Computed values

Crystal, Space group, Case, Method, Remark, Result
In2Ga5P3Bi4, R3m, -, r2SCAN meta-GGA, -, E_f -0.13 eV/atom
HfAuCuZn, "F-43m, No. 216", -, HSE06 hybrid DFT, -, V/N 16.3 Å3/atom
SnSi3, Imm2, -, r2SCAN+rVV10, -, V/N 23.2 Å3/atom
Mg2Be3STe4, "R3m, No. 160", -, PET-OMat-S (machine-learned potential), -, lowest zone-centre optic mode frequency (negative when imaginary) 27.49 cm^-1
ScGa2N3, Immm, -, DFT-LDA, doubtful: it includes the strain energy of another functional's geometry, E_f -0.96 eV/atom
ordered Mg0.5Hg0.5SnAs1.5P0.5, "P1, No. 1", "(001) biaxial strain, ε∥ = +2.25%, ε⊥ = 0", PET-OMat-S (machine-learned potential), without LO-TO splitting, highest phonon wavenumber at q = 0 (without LO–TO splitting) 299 cm^-1
Cs2Ag2SiC3, "Pmm2, No. 25", -, r2SCAN meta-GGA, -, highest Gamma-point phonon wavenumber of the calculated cell 2005 cm^-1
ordered Zn0.5Cd0.5P2, "Pc, No. 7", +4.5% shear deformation between [010] and [001], r2SCAN meta-GGA, -, low-frequency dielectric constant 10.4
NbMnFe, "Imma, No. 74", -, optB88-vdW, -, density of states N(E) averaged over approximately EF ± 0.2 eV 1.303 states/eV per atom
ordered In0.75Ga0.25P0.25Sb0.75, "Pm, No. 6", -, r2SCAN meta-GGA, -, lowest zone-centre optic mode frequency (negative when imaginary) 31.39 cm^-1
Na2CrSnI6, R3, -, MACE-MPA-0 (machine-learned potential), without LO-TO splitting, highest phonon wavenumber at q = 0 (without LO–TO splitting) 137 cm^-1
InTaO4, "Cmmm, No. 65", -, HSE06 hybrid DFT, -, E_f -2.40 eV/atom
CuPt-type In0.5Ga0.5P, -, under biaxial strain of +1% in the (10-10) plane, BEEF-vdW, -, V/N 24.2 Å3/atom
ordered SnS0.25Te0.75, "R-3m, No. 166", -, DFT (PBEsol), -, incompressibility 50 GPa
Sr2IrPtGe6, "Amm2, No. 38", -, optB86b-vdW, -, V/N 20.8 Å3/atom
K4AgCl5, "R-3m, No. 166", -, r2SCAN meta-GGA, -, "lowest zone-centre optic mode frequency (negative when imaginary) 40.40 cm^-1; average electronic part of the relative permittivity 2.542; n_avg (long-wavelength limit, mean over directions) 1.595; birefringence Δn (ne − no) -0.044"